Crystal & Space group & Case & experiment & Method & Remark & Result \\
\hline
Y$_{2}$Mn$_{2}$Ga & Cmmm & - & - & MACE-MPA-0 (machine-learned potential) & - & shear modulus (Hill average) 16.45 GPa; Young's modulus (Hill average) 45.28 GPa; Poisson's ratio (Hill average) 0.376; longitudinal speed of sound in a polycrystal 3.766 km/s; transverse speed of sound in a polycrystal 1.678 km/s; elastic Debye temperature 206.6 K \\
AuAg & Pmmn & - & - & DFT-HSE06 & - & density of states within about 0.2 eV of the Fermi level 0.217 states/eV per atom; mean Fermi velocity 12.69 10⁵ m/s \\
ThCr2Si2-type LaNi$_{2}$As$_{2}$ & - & - & - & DFT-HSE06 & without LO-TO splitting & top optical phonon 236 cm-1 \\
MgAg3B & P63/mmc & - & - & PET-OMAD-S (machine-learned potential) & - & lowest optical phonon at the zone centre (negative if imaginary) -305.6 cm⁻¹ \\
YC$_{2}$ & P6/mmm & - & YC2 (I4/mmm): formation enthalpy = -26 kcal/mol (298.15 K) & DFT (LDA) & - & energy of formation 0.56 eV/atom \\
YHBr$_{2}$ & P6$_{3}$/mmc & +1.2% biaxial strain in the (0001) plane & - & rVV10 & without LO-TO splitting & top optical phonon 1037 cm-1 \\
Ga$_{2}$Si$_{4}$O$_{11}$ & P$\bar{1}$ & - & - & r²SCAN+D3(BJ) & - & volume 13.4 Å³/atom \\
K$_{2}$RhO$_{2}$F & P$\bar{3}$m1 & - & - & optB88-vdW & - & lowest optical phonon at the zone centre (negative if imaginary) 101.9 cm⁻¹ \\